DFT results

CH$_3$CH(CH$_3$)CH$_3$* → CH$_3$CH(CH$_2$)CH$_3$* + H* on the Al-terminated Al$_3$Ta(110) surface by harmonic transition-state theory on r²SCAN+rVV10//rev-vdW-DF2 (remark: the same calculation in rev-vdW-DF2 missed its lab check on barriers) -> log10 of the forward rate constant in s⁻¹ at 200 °C -4.7, log10 of the forward rate constant in s⁻¹ at 300 °C -1.8, log10 of the forward rate constant in s⁻¹ at 400 °C 0.3, log10 of the reverse rate constant in s⁻¹ at 300 °C, per site at unit coverages 3.8, log10 of the fraction of gas-phase collisions with the surface that lead to reaction at 300 °C -14.3
vitreous SiO$_2$, reaction Si-O + H2 → Si-H + H-O of one molecule with one Si-O bond, at one 1.65 Å bond picked for a low transition state, with the attacked Si bonded to 4 O, and the leaving O to 2 Si at an angle of 157° to the bond by r²SCAN+rVV10 (remark: barely checked against measurements; a learned potential made the glass; probably about 0.2 eV too low, to judge by coupled cluster on molecules) -> transition-state energy relative to the gas-phase molecule and pristine glass 1.96 eV, energy barrier relative to the most stable pre-reaction complex at the bond 1.89 eV
gas-phase reaction Mn(nacnac)2 → Mn(nacnac) + nacnac, nacnac: N,N'-dimethyl-2,4-pentanediiminato by PBE0-D3(BJ) -> Mn-N bond length to the leaving ligand in the reactant 2.069 Å, cumulative Wiberg-Mayer bond order of the leaving ligand to the remaining fragment 0.64, net charge on the dissociating ligand in the undissociated reactant from Bader analysis -0.71 e, bond snapping energy (electronic, unrelaxed fragments) 446 kJ mol⁻¹
isolated neutral Li–Ca diatomic system, lowest electronic state found, positive if the Ca end is positive by scalar-relativistic r²SCAN -> μ at 0.7 Å separation 1.54 D, μ at 0.8 Å separation 4.00 D, μ at 0.9 Å separation 4.00 D, μ at 1 Å separation 3.84 D, μ at 1.1 Å separation 4.35 D, μ at 1.2 Å separation 4.34 D
Al(Me-amd) adsorbed on Ru(10-11), Me-amd: N,N'-dimethylacetamidinate by rev-vdW-DF2 (remark: this method missed its lab check) -> ΔE$_f$ [Al(s), CH$_4$(g), NH$_3$(g), H$_2$(g) reference] 0.67 eV
α-Al$_2$O$_3$ in R-3c, No. 167, Ga–F complex (GaAl–FO), charge -1, atom: Al with 5 O at 1.81 to 1.99 Å and 1 F at 1.90 Å, 1.9 Å from the defect by PBEsol ΔSCF on r²SCAN geometries (remark: such values missed their lab check, which had only other elements) -> Al 2p core-level binding energy shift from the defect-free crystal 0.08 eV
the reaction CH3CH(CH3)OH* → CH3CH(CH3)O* + H* on Rh(111) by harmonic transition-state theory on RPBE//rev-vdW-DF2 -> log10 of the forward rate constant in s⁻¹ at 200 °C 4.8, log10 of the forward rate constant in s⁻¹ at 300 °C 6.2, log10 of the forward rate constant in s⁻¹ at 400 °C 7.2, log10 of the reverse rate constant in s⁻¹ at 300 °C, per site at unit coverages 5.8, log10 of the fraction of gas-phase collisions with the surface that lead to reaction at 300 °C -11.3
cubic BAs in F-43m, No. 216, substitutional O on the As site (OAs) by G₀W₀@r²SCAN + r²SCAN relaxation energies (remark: not converged with the cell's size; not checked against measurements) -> donor level (+1/0) above E$_v$ 0.59 eV
ZnI$_2$(ads) → ZnI(ads) + I(ads) on the Mo(110) surface by harmonic transition-state theory on rev-vdW-DF2 (remark: this method missed its lab check on barriers; a bond is so stretched that an adsorbate may be little more than its pieces; the barrier may be far too high, as the path may not begin at the reactant's lowest pose; the path may not begin at the reactant's pose; no saddle, as the path falls straight to the products) -> log10 of the forward rate constant in s⁻¹ at 200 °C 3.8, log10 of the forward rate constant in s⁻¹ at 300 °C 5.2, log10 of the forward rate constant in s⁻¹ at 400 °C 6.2, log10 of the reverse rate constant in s⁻¹ at 300 °C, per site at unit coverages 1.7
gaseous SiCl2(NMe2)2, name: dichlorobis(dimethylamino)silane by r²SCAN-D4//ωB97X-D3(BJ) (remark: not checked against measurements; the ion is at best metastable) -> anion vertical detachment energy 1.95 eV
amorphous gallium-zinc oxide (1:2 Ga:Zn), Zn atom (bonded to 4 O; 3.02 Å from the defect) at an O vacancy holding two H (charge 0; as two H on metals; the missing O was bonded to 2 Ga and 1 Zn; nearest metals Ga at 1.8 Å, Zn at 2.0 Å, Zn at 2.5 Å, Zn at 2.6 Å and Zn at 3.5 Å) by LAK on r²SCAN geometries (remark: such values missed their lab check; a learned potential made the glass; includes a lasting rearrangement of the glass) -> C_Q(⁶⁷Zn) 13.3 MHz
SrZn5 in Pnma, r2SCAN structure, axes b < c < a by LAK -> resistivity–mean free path product for transport along a, constant-λ approximation 21.2 ×10⁻¹⁶ Ω m², ρ₀λ product along b (constant mean free path approximation) 20.0 ×10⁻¹⁶ Ω m², (ρ₀λ)_c, constant mean free path 19.5 ×10⁻¹⁶ Ω m², resistivity scaling figure of merit ρλ (constant-λ approximation, from orientation-averaged σ) 20.2 ×10⁻¹⁶ Ω m²
Zr-substituted perovskite SrTiO$_3$ (1 Zr on Ti sites per 4 formula units), (001) film at +2% biaxial strain, space group P1, pseudocubic axes a ≤ b, single domain at 0 K and fixed strain by r²SCAN+rVV10 with PBEsol's Born charges and ε∞ (remark: this method missed its lab check; for one orientation of the dopants; seems to include a switch that may be irreversible; the cell is polar, so this may be a frozen ferroelectric's response; omits the quantum motion that keeps real SrTiO3 non-polar) -> through-thickness large-signal dielectric constant κ for a ±1 MV/cm field swing 159, out-of-plane polarization change ΔP$_⊥$ under a field of 1 MV/cm applied in the stiffer sense 4.92 μC/cm2, out-of-plane W$_{st}$ at 1 MV/cm (stiffer field polarity) 2.28 J/cm³
Al substituting for Ti at the coincidence interface of C54 TiSi2(001) with two sheets of graphene, most stable site, one solute atom per 0.59 nm², matched at 1:4 surface cells, rotated by 0.1°, graphene strained by -2.8% and -3.4%, with a the shortest axis and c the longest by r²SCAN+rVV10 (remark: an idealized interface, with no sites tried inside the graphene) -> solute-to-nearest-Si distance for the Al solute 2.54 Å, solute-to-nearest-Ti distance for the Al solute 2.70 Å, solute-to-nearest-C distance for the Al solute 3.47 Å, Bader charge of the Al solute 1.36 e, aluminum solute atomic volume from Voronoi analysis 17.7 Å³
adsorbed CHC on the Ru/Si-terminated (110) surface of CsCl-type RuSi, 0.97 nm² cell by r²SCAN+rVV10//rev-vdW-DF2 (remark: not checked against measurements) -> adlayer formation energy per adsorbate at 1.0/nm², with gaseous CH$_4$ and H$_2$ as reference states 3.53 eV, adlayer formation energy per adsorbate at 2.1/nm², with gaseous CH$_4$ and H$_2$ as reference states 3.47 eV, adlayer formation energy per adsorbate at 4.1/nm², with gaseous CH$_4$ and H$_2$ as reference states 3.43 eV, adlayer formation energy per adsorbate at 5.1/nm², with gaseous CH$_4$ and H$_2$ as reference states 3.58 eV, adlayer formation energy per adsorbate at 6.2/nm², with gaseous CH$_4$ and H$_2$ as reference states 3.76 eV, adlayer formation energy per adsorbate at 7.2/nm², with gaseous CH$_4$ and H$_2$ as reference states 3.93 eV
parallel-aligned WSe$_2$ bilayer undergoing in-plane interlayer translation from AbA BcB to AbA CaC registry, at +4% biaxial strain, sites lettered from the bottom, anions in capitals by DFT-LDA (remark: not checked against measurements) -> lattice constant (fixed at the monolayer value under this strain) 3.383 Å, Δ(V$_{vac}$,top − V$_{vac}$,bottom) 172.9 mV, switchable P_2D (half the absolute change in vertical dipole per area) 0.765 pC/m, sliding energy barrier 22.33 meV per unit cell, activation energy per unit area for layer sliding 2.254 meV Å⁻², maximum interfacial shear stress between the sliding layers 591 MPa